{"compound": "MgIn9Ga2", "space_group": "P4/mmm", "system": "neutral Ar interstitial, 24-atom cell", "method": "DFT-PBEsol", "average DOS within approximately ±0.4 eV of the Fermi level [states/eV per atom]": 0.402}
{"compound": "TaMo2ReSe8", "space_group": "Pmm2", "system": "Nb substituting for Mo (site 2 of 2), 1 in 4", "method": "vdW-DF-C09", "average DOS within approximately ±0.4 eV of the Fermi level [states/eV per atom]": 0.351, "net μ_spin per cell [Bohr magnetons]": 0.000, "maximum spin magnetic moment on a single atom [Bohr magnetons]": 0.000}
{"compound": "triclinic La6Ge2AsTe3", "space_group": "P-1, #2", "system": "neutral lanthanum vacancy defect (Vac_La) (next to 2 As, 1 Ge and 3 Te), 36-atom cell", "method": "DFT (LDA)", "remark": "doubtful: the average over energy may be far from the value at the Fermi level itself, and can even change the other way", "average DOS within approximately ±0.4 eV of the Fermi level [states/eV per atom]": 0.347}
{"compound": "A15 V3Pd", "system": "substitutional silicon on the palladium site (Si_Pd), 12.5% Si", "method": "DFT (r2SCAN)", "average DOS within approximately ±0.4 eV of the Fermi level [states/eV per atom]": 1.089}
{"compound": "Ba2Rh3PdSb4", "space_group": "C222", "method": "SG4", "average DOS within approximately ±0.4 eV of the Fermi level [states/eV per atom]": 0.656}
{"compound": "orthorhombic Ti3WMo2B4", "space_group": "Amm2, #38", "system": "neutral nitrogen interstitial defect (N_i), 30-atom cell", "method": "r2SCAN-L", "average DOS within approximately ±0.4 eV of the Fermi level [states/eV per atom]": 0.328}
{"compound": "InAlPSb", "space_group": "P3m1", "method": "r2SCAN+SOC", "average DOS within approximately ±0.4 eV of the Fermi level [states/eV per atom]": 0.068}
{"compound": "rhombohedral LaCr6S8", "space_group": "R-3, #148", "system": "neutral chromium vacancy defect (Vac_Cr), 30-atom cell", "method": "DFT (r2SCAN)", "remark": "doubtful: the run may have ended in a false, metastable or unconverged electronic or spin state", "average DOS within approximately ±0.4 eV of the Fermi level [states/eV per atom]": 0.231, "spin polarisation of the electronic states near the Fermi level [%]": 1.18, "net μ_spin per cell [Bohr magnetons]": 10, "maximum spin magnetic moment on a single atom [Bohr magnetons]": 2.715}
{"compound": "Mg2Au", "space_group": "Pnma", "method": "DFT (LDA)", "average DOS within approximately ±0.4 eV of the Fermi level [states/eV per atom]": 0.333}
{"compound": "tetragonal Mg6In2N", "space_group": "P4/mmm, #123", "method": "OFR2", "average DOS within approximately ±0.4 eV of the Fermi level [states/eV per atom]": 0.321}
{"compound": "trigonal Ru10CuRh5Pt4", "space_group": "P3m1, #156", "system": "far pair", "method": "SG4", "average DOS within approximately ±0.4 eV of the Fermi level [states/eV per atom]": 1.141}
{"compound": "cubic Rb2AcOsO6", "space_group": "Fm-3m, #225", "method": "v2-sregTM", "average DOS within approximately ±0.4 eV of the Fermi level [states/eV per atom]": 0.494}